Calculated properties

PBEsol predicts that MgAu₂CoC (space group P4/mmm, #123) (in the unit cell of MgRh₂CoC) has a N(E) within ~0.2 eV of EF of 0.565 states/eV per atom, a spin polarization P close to the Fermi level of -40.25 %, a VRH shear modulus G of 68.51 GPa, an isotropic Young's modulus in the Voigt–Reuss–Hill (VRH) scheme of 190.6 GPa, a second-order elastic constant C11 of 583.0 GPa and a second-order elastic constant C12 of 230.4 GPa.

OFR2 gives Ta2GaSe2 (space group R-3m) (+1.5% biaxial strain in the (0001) plane) a N(E) within ~0.2 eV of EF of 0.456 states/eV per atom.

LDA gives Ti₆Sb₂O (space group C2/m, #12) a N(E) within ~0.2 eV of EF of 0.873 states/eV per atom.

r2SCAN gives LaRuGe₃ (space group I4mm, #107) (in the unit cell of LaFeGe₃) a N(E) within ~0.2 eV of EF of 0.347 states/eV per atom.

LDA gives NbS (space group P6̄m2, #187) a N(E) within ~0.2 eV of EF of 0.627 states/eV per atom and a Fermi velocity averaged over the Fermi surface of 5.619 10⁵ m/s.

PBEsol gives Mn₂FeCoN₄ (space group I4̄, #82) a N(E) within ~0.2 eV of EF of 0.879 states/eV per atom.

r2SCAN gives SrMgAg₂In₂ (space group P3̄m1, #164) (+0.5% biaxial strain parallel to (0001)) a N(E) within ~0.2 eV of EF of 0.398 states/eV per atom, a strain energy of 0.465 meV atom⁻¹ and a mean biaxial stress (tension positive) of 0.690 GPa.

HISS predicts that CuAl8 (space group I4/mmm) (on the lattice of NbAl8) has a N(E) within ~0.2 eV of EF of 0.276 states/eV per atom.

LDA predicts that La₄Au₃Ag (space group Pmm2, #25) has a N(E) within ~0.2 eV of EF of 0.803 states/eV per atom.

vdW-DF-C09 predicts that TiNi₄Al₅ (space group P4/mmm, #123) has a N(E) within ~0.2 eV of EF of 0.497 states/eV per atom.

SCAN predicts that Cr₅Al (space group C2/m, #12) has a N(E) within ~0.2 eV of EF of 0.614 states/eV per atom.

HSE06 predicts that WNi₂Zn₃ (space group P4/mmm, #123) has a N(E) within ~0.2 eV of EF of 0.340 states/eV per atom.

r2SCAN gives SrRu₂Ga₅ (space group Immm, #71) (+1.5% shear deformation between [010] and [100]) a N(E) within ~0.2 eV of EF of 0.502 states/eV per atom, a strain energy of 0.569 meV atom⁻¹ and a stress in shear of 0.651 GPa.

PBEsol predicts that Rh₈AgAu (space group P2/m, #10) has a N(E) within ~0.2 eV of EF of 1.240 states/eV per atom, a VRH shear modulus G of 116.7 GPa, an isotropic Young's modulus in the Voigt–Reuss–Hill (VRH) scheme of 303.4 GPa, an isotropic Poisson ratio (VRH) of 0.299, a polycrystalline longitudinal elastic wave velocity vl of 5.546 km/s and a shear sound speed (polycrystalline) of 2.967 km/s.

HSE06 gives MoRh₆Ga (space group P4/mmm, #123) (uniaxial [100] strain of +2.4%, laterally clamped) a N(E) within ~0.2 eV of EF of 0.414 states/eV per atom, a strain energy of 11.17 meV atom⁻¹ and a stress along the uniaxial loading direction (positive for tension) of 10.40 GPa.

PBEsol gives YMn₂Co₂ (space group I4/mmm, #139) (in the unit cell of YTi₂Co₂) a N(E) within ~0.2 eV of EF of 1.511 states/eV per atom, a spin polarization P close to the Fermi level of 33.88 % and a largest local magnetic moment (spin contribution) of 2.783 μB.

LDA predicts that Ti₄NbCu₃ (space group P4/mmm, #123) has a N(E) within ~0.2 eV of EF of 1.338 states/eV per atom, a spin polarization P close to the Fermi level of 0.68 % and a largest local magnetic moment (spin contribution) of 0.637 μB.

PBEsol predicts that Hf₄FeAl₂O (space group P3̄m1, #164) has a N(E) within ~0.2 eV of EF of 0.592 states/eV per atom, a spin polarization P close to the Fermi level of -4.68 % and a largest local magnetic moment (spin contribution) of 0.265 μB.

LDA predicts that Ni₂SnSb (space group P6̄m2, #187) (+2.25% biaxial strain in (112̄0), no Poisson relaxation) has a N(E) within ~0.2 eV of EF of 0.548 states/eV per atom and a Fermi velocity averaged over the Fermi surface of 5.968 10⁵ m/s.

HSE06 gives TiV₂CrN₄ (space group Cmmm, #65) (remark: doubtful) a N(E) within ~0.2 eV of EF of 0.091 states/eV per atom, a spin polarization P close to the Fermi level of 26.17 % and a largest local magnetic moment (spin contribution) of 2.542 μB.

vdW-DF-cx gives Rh5Ge (space group C2/m) a N(E) within ~0.2 eV of EF of 1.193 states/eV per atom.

r2SCAN predicts that Ni₂AuIn (space group P4/mmm, #123) (+1.5% biaxial strain in (100), no Poisson relaxation) has a N(E) within ~0.2 eV of EF of 0.315 states/eV per atom, a Fermi velocity averaged over the Fermi surface of 3.853 10⁵ m/s, a strain energy of 6.571 meV atom⁻¹ and a mean biaxial stress (tension positive) of 4.946 GPa.

SCAN gives SrPtGa2Si (space group I4mm) (at 5 GPa) a N(E) within ~0.2 eV of EF of 0.360 states/eV per atom.

PBEsol predicts that Mo₈Ni (space group I4/mmm, #139) has a N(E) within ~0.2 eV of EF of 1.088 states/eV per atom, a VRH shear modulus G of 86.39 GPa, an isotropic Young's modulus in the Voigt–Reuss–Hill (VRH) scheme of 233.9 GPa, a second-order elastic constant C11 of 373.1 GPa, a second-order elastic constant C12 of 212.0 GPa and a second-order elastic constant C13 of 206.4 GPa.